DFT-r2SCAN predicts that Mn substituting for Ni at the (101) twin boundary in MnP-type NiSi (substituting for Ni 1.8 Å from the boundary plane, one solute atom per 1.01 nm²) (remark: not checked against measurements) has a solute binding energy relative to a substitutional site in bulk NiSi, negative if bound of 0.11 eV.